First-principles data

orthorhombic PdSeS (space group P2_12_12_1, #19); r2SCAN+rVV10; net magnetization 0.00 μ_B/atom
trigonal Rb2Pb2Ti2O7 (space group P-3m1, #164); r²SCAN; net magnetization 0.00 μ_B/atom
tetragonal K8Hg2In5VTe16 (space group P-42m, #111); r2SCAN+rVV10; net magnetization 0.00 μ_B/atom
Ti2Nb2Pt5 (space group I4mm); r²SCAN (remark: the magnetic order is undecided); net magnetization 0.07 μ_B/atom